Mn$_2$ZnGa(110) [Fm-3m], 6.2 Å thick / r2SCAN / γ$_{surf}$: 1.28 J m-2
CaNi$_2$In$_2$(010) [C2/m], 6.0 Å thick / r2SCAN / γ$_{surf}$: 1.09 J m-2
Pb4SSeTe2 [Cm], (010) surface, 8.8 Å film / PBEsol / γ$_{surf}$: 0.32 J m-2
Cu7Zn2Ga2 [Imm2], (010) surface, 10.8 Å film / MS-B86bl (remark: doubtful: it includes the strain energy of another functional's geometry) / γ$_{surf}$: 1.26 J m-2
Ag$_3$Al(11-20) [R-3m], 5.8 Å thick / PET-OMAD-S (machine-learned potential) / γ$_{surf}$: 1.15 J m-2
Ag2CuAl2 [R3m], (11-20) surface, 4.3 Å film / SevenNet-l3i5 (machine-learned potential) / γ$_{surf}$: 1.03 J m-2
Ti$_4$GaC$_2$Se(11-20) [P-6m2], 4.7 Å thick / r2SCAN / γ$_{surf}$: 2.18 J m-2
SrZnGa(11-20) [P6$_3$/mmc], 9.1 Å thick / mBEEF (remark: doubtful: it includes the strain energy of another functional's geometry) / γ$_{surf}$: 0.88 J m-2
Nb$_3$Si$_2$(100) [P4/mbm], 16.8 Å thick / optB88-vdW (remark: doubtful: it includes the strain energy of another functional's geometry) / γ$_{surf}$: 2.52 J m-2
FeCo$_3$Ga$_2$(101) [P4/mmm], 10.8 Å thick / PET-OMat-S (machine-learned potential) / γ$_{surf}$: 2.23 J m-2
CrRh$_2$(0001) [P6$_3$/mmc], 19.1 Å thick / PET-OMat-S (machine-learned potential) / γ$_{surf}$: 1.53 J m-2
RbKCaH4 [I4mm], (100) surface, 6.6 Å film / HSE06 / γ$_{surf}$: 0.28 J m-2
Pt$_3$Sb$_2$(110) [Ibam], 22.3 Å thick / LDA (remark: doubtful: it includes the strain energy of another functional's geometry) / γ$_{surf}$: 1.77 J m-2
Rb$_2$ZrBr$_6$(111) [Fm-3m], 12.3 Å thick / HISS (remark: doubtful: it includes the strain energy of another functional's geometry) / γ$_{surf}$: 0.05 J m-2
CeRu4Sn6 [I-42m], (001) surface, 14.6 Å film / HSE06 / γ$_{surf}$: 1.56 J m-2
Co$_2$GaAl(110) [Fm-3m], 4.0 Å thick / r2SCAN+SOC (remark: doubtful: it includes the strain energy of another functional's geometry) / γ$_{surf}$: 1.93 J m-2
Au$_4$Si(100) [C222$_1$], 11.7 Å thick / PBEsol / γ$_{surf}$: 1.18 J m-2
IrSiTe(100) [P2$_1$/c], 5.8 Å thick / HSE06 / γ$_{surf}$: 0.90 J m-2
BaSnBi$_2$(010) [Cmcm], 12.3 Å thick / HSE06 (remark: doubtful: it includes the strain energy of another functional's geometry) / γ$_{surf}$: 0.41 J m-2
ZrNiAuAl(10-10) [P-3m1], 7.4 Å thick / HSE06 (remark: doubtful: it includes the strain energy of another functional's geometry) / γ$_{surf}$: 2.13 J m-2
Zr$_2$TiN$_2$(010) [C2/m], 4.6 Å thick / WC (remark: doubtful: it includes the strain energy of another functional's geometry) / γ$_{surf}$: 1.86 J m-2
KAuSe [Cmcm], (010) surface, 4.1 Å film / HSE06 / γ$_{surf}$: 0.17 J m-2
BaPtPdAl2 [Cmme], (110) surface, 4.5 Å film / r2SCAN / γ$_{surf}$: 0.81 J m-2
KNa$_2$VO$_4$(100) [I-42m], 11.5 Å thick / vdW-DF-cx (remark: doubtful: it includes the strain energy of another functional's geometry) / γ$_{surf}$: 0.60 J m-2
FePd2Cu [I4/mmm], (100) surface, 9.7 Å film / HISS (remark: doubtful: it includes the strain energy of another functional's geometry) / γ$_{surf}$: 1.06 J m-2
AuCu [I41/amd], (100) surface, 11.3 Å film / vdW-DF3-opt2 (remark: doubtful: it includes the strain energy of another functional's geometry) / γ$_{surf}$: 1.47 J m-2
CdSn5Se6 [C2/m], (010) surface, 12.5 Å film / PBEsol / γ$_{surf}$: 0.33 J m-2
magnesium tin nitride(110) [I-42d], 3.4 Å thick / MACE-MPA-0+D3(BJ) (machine-learned potential) / γ$_{surf}$: 1.76 J m-2
V$_2$MoGe$_6$(001) [C222], 19.7 Å thick / HSE12s (remark: doubtful: it includes the strain energy of another functional's geometry) / γ$_{surf}$: 0.30 J m-2
Co$_2$Ga$_2$Ge(10-10) [P-3m1], 6.8 Å thick / r2SCAN / γ$_{surf}$: 1.85 J m-2
HfTaB4 [P6/mmm], (11-20) surface, 4.7 Å film / HSE12s+SOC (remark: doubtful: it includes the strain energy of another functional's geometry) / γ$_{surf}$: 3.37 J m-2
Mn$_2$TiS$_4$(110) [C2/m], 9.4 Å thick / optB86b-vdW (remark: doubtful: it includes the strain energy of another functional's geometry) / γ$_{surf}$: 0.93 J m-2